First-principles data

Formula, Space group, Method, Remark, Highest phonon wavenumber at q = 0 (without LO–TO splitting) [cm-1]
rhombohedral ordered Ga0.5Al0.5Sb, "R3m, no. 160", DFT-PBEsol, without LO-TO splitting, 322